Computed values

Formula; Method; Result
CuI, doped with 10^15.1 cm⁻³ Zn and 10^15 cm⁻³ Cd, grown at 350 °C with anion share 1; HSE (33% exact exchange) defect energies in mass action; log10 of the holes per cm³ 20.75
arsenic-doped ZnTe with a dopant concentration of 10^19.95 cm⁻³, grown at 1000 °C and anion share 0.22; HSE (33% exact exchange) defect energies in mass action; "log10 of the holes per cm³ 19.86; log10 of the compensating charge per cm³ 19.02; supersaturation 0.0589 eV"